We ran rev-vdW-DF2 on the elementary step CH3C* → CH3* + C* on Mo5Si3(110) with Si termination (remark: not checked against measurements) and found that its reaction energy with each species adsorbed separately is 0.86 eV.

We ran optB88-vdW//rev-vdW-DF2 on splitting of chemisorbed CH3CHCH2 into adsorbed CH2CHCH2 and a hydrogen adatom on Al-terminated θ-CuAl2(001) (remark: not checked against measurements) and found that its reaction energy with each species adsorbed separately is 0.16 eV.

When the reaction MoCl5 → MoCl4* + Cl* at a full inhibitor layer of hexafluoroacetylacetone (enol) (bound by Hhfac + OH* → C5HO2F6* + H2O; 2.7 per nm²) on a-Al2O3 (7.2 OH/nm²) (1.11 nm² cell) is calculated with optB88-vdW//r²SCAN+rVV10 (remark: not checked against measurements; a product has no bond to the surface, and might desorb; a surface atom is drawn up, over an unknown barrier; one patch of a glass that a learned potential made; other bonds change too; the slab has a lower form), the ΔE, separated reactants → adsorbed products is -0.19 eV.

When the etch step HF(g) → F (on 1 Ga) + H (on 1 N) (HF splitting its H-F bond, starting over Ga and N) on clean GaN(10-10) (0.99 nm² cell) is calculated with rev-vdW-DF2//r²SCAN+rVV10 (remark: not checked against measurements), the ΔE_rxn from isolated reactants to product is -2.54 eV.

We ran r²SCAN+rVV10//rev-vdW-DF2 on the reaction Si(CH3)2(N(C(CH3)(NCH3))(CH3))* → Si(CH3)(N(C(CH3)(NCH3))(CH3))* + CH3* on Ir(111) (remark: not checked against measurements) and found that its reaction energy with each species adsorbed separately is -0.52 eV.

We ran RPBE//rev-vdW-DF2 on the reaction CO2* → CO* + O* on Ru/Si-terminated CsCl-type RuSi(110) (remark: not checked against measurements) and found that its reaction energy with each species adsorbed separately is -0.53 eV.

When the reaction HfCp(NMe2)3 → C11H22HfN3* + H* (by C-H scission; HfCp(NMe2)3 = (cyclopentadienyl)tris(dimethylamido)hafnium) at a full inhibitor layer of methanesulfonic acid (bound by MeSO3H → CH3SO3* + ½ H2; 6.1 per nm²), less one molecule per cell, on bare W(110) (1.48 nm² cell) is calculated with r²SCAN+rVV10 (remark: not checked against measurements; the inhibitors move aside, over an unknown barrier), the ΔE, separated reactants → adsorbed products is 1.23 eV.

We ran optB88-vdW//r²SCAN+rVV10 on the reaction [C2H3O2]* + AlMe3 → Me* + [C2H3O2]AlMe2* (AlMe3 = trimethylaluminium) at a full inhibitor layer of acetic acid (bound by AcOH → C2H3O2* + ½ H2; 7.6 per nm²) on pristine Ru(0001) (1.57 nm² cell) (remark: not checked against measurements; a chelated product may be lower) and found that its ΔE, separated reactants → adsorbed products is -0.80 eV.

When splitting of chemisorbed Al(C2H5)Cl into adsorbed Al(C2H5) and a chlorine adatom on Al-terminated Al3Ta(110) is calculated with RPBE//rev-vdW-DF2 (remark: this method puts whole depositions too far uphill), the reaction energy with each species adsorbed separately is 0.37 eV.

When splitting of chemisorbed AlHCl into adsorbed AlCl and a hydrogen adatom on Al-terminated RuAl(100) is calculated with optB88-vdW//rev-vdW-DF2 (remark: this method puts whole depositions too far uphill), the reaction energy with each species adsorbed separately is 0.57 eV.

We ran optB88-vdW//rev-vdW-DF2 on the reaction Rh(acac)(CO)* → Rh(acac)* + CO* on Rh(211) (acac: acetylacetonate) (remark: this method puts whole depositions too far uphill) and found that its reaction energy with each species adsorbed separately is -0.17 eV.

We ran rev-vdW-DF2 on the reaction SiH2OC(CH3)(CHC(CH3)(O))* → SiHOC(CH3)(CHC(CH3)(O))* + H* on Si-terminated MnP-type RhSi(011) (axes b < a < c) (remark: not checked against measurements) and found that its reaction energy with each species adsorbed separately is -0.17 eV.